| Compound | Case | Theory | Remark | d$_{min}$(Ga_ads-Ta_surf) [angstrom] | d$_{min}$(C_ads-Ta_surf) [angstrom] | d$_{min}$(H_ads-Ta_surf) [angstrom] | Largest change in d(Ga–C) from the free to the adsorbed molecule [angstrom] | Largest change in d(C–H) from the free to the adsorbed molecule [angstrom] |
|---|---|---|---|---|---|---|---|---|
| GaEt3 + clean Ta(110) adsorption system | molecularly adsorbed at 0.81 per nm² | r2SCAN+rVV10 | at best metastable, as a reacted form is lower in r2SCAN+rVV10 | 2.74 | 2.33 | 2.03 | 0.242 | 0.065 |